Simulation summary

We ran PBE on the O2 Ti1 (10-11) surface [P3_221] (7.8 Å thick film) (remark: doubtful: it includes the strain energy of another functional's geometry) and found that its surface energy is 0.32 J/m^2. In experiments on O2 Ti1 (rutile, P42/mnm), the mean surface energy is 2.2 J/m² (calorimetry).